| formula | space group | theory | remark | highest zone-center phonon frequency [cm⁻¹] |
|---|---|---|---|---|
| PbHgSe2 | R3m | LDA | without LO-TO splitting | 180 |
| Ca$_{2}$ZnSn | Amm2, no. 38 | LDA | doubtful: it relaxed to a cell whose proportions differ from the given one's by over 8%; without LO-TO splitting | 210 |
| LaYGeI2 | R3m | LDA | without LO-TO splitting | 205 |
| NbRuAl2 | I-4m2 | GGA-PBEsol | without LO-TO splitting | 362 |